* *Mo(N(CH3)2)4 → *Mo(CH3NCH2)(N(CH3)2)3 + *H over Si/Mo(110) (Si precoverage 11.4 atoms/nm²), lateral cell area: 1.75 nm²: optB88-vdW//rev-vdW-DF2 (remark: the same calculation in rev-vdW-DF2 missed its lab check on clean surfaces' barriers; it binds differently on the clean surface) energy of the transition state less that on the clean surface, both relative to the gas 2.44 eV